First-principles data

| Crystal | Symmetry | System | Method | Remark | Surface energy [J m⁻²] | measured |
|---|---|---|---|---|---|---|
| MgZnO2(110) surface | P4/mmm, #123 | 4.2-Å-thick slab | PBE+D3 | doubtful: it includes the strain energy of another functional's geometry | 1.23 | - |
| Nb2C (diniobium carbide) | P-3m1, #164 | (10-10)-oriented surface, 5.4-Å-thick slab | PBEsol | - | 3.34 | - |
| D03 Cu3Al(110) surface | - | 8.3-Å-thick slab | PET-MAD-S 1.6 (machine-learned potential) | - | 1.63 | - |
| IrO2 | P42/mnm | (100) surface, 11.2 Å film | PBE | doubtful: it includes the strain energy of another functional's geometry | 2.02 | - |
| NaLiSb2Se4(010) surface | Cm, #8 | 11.5-Å-thick slab | PBEsol | - | 0.18 | - |
| Zr5CN4(110) surface | I4/mmm, #139 | 6.9-Å-thick slab | PBE | - | 1.38 | - |
| NaCl-type cesium chloride(110) surface | - | 12.5-Å-thick slab | PBEsol | doubtful: it includes the strain energy of another functional's geometry | 0.20 | - |
| Fe (iron) | Fm-3m, #225 | (110)-oriented surface, 3.6-Å-thick slab | PBEsol | doubtful | 3.58 | Fe (Im-3m): mean surface energy 2 J/m² |
| PtNiSi2 | P4mm | (110) surface, 6.9 Å film | LDA | - | 1.04 | - |
| TiNbO4 | Cmmm | (100) surface, 9.9 Å film | SevenNet-l3i5 (machine-learned potential) | - | 0.80 | - |
| Al2In2BP5 | Cm | (010) surface, 3.8 Å film | PBE | - | 0.49 | - |
| AlP | R-3m | (0001) surface, 19.7 Å film | revTPSS | - | 1.58 | - |